We ran HSE06+D3(BJ) on Ir substituting for Si (site 2 of 2) in SiSe2 [P21/c] (1 in 8) (remark: doubtful: a missing or small moment may come from starting with too little spin, or none) and found that its total spin magnetic moment of the cell is 0.000 Bohr magnetons and its maximum local spin moment is 0.000 Bohr magnetons.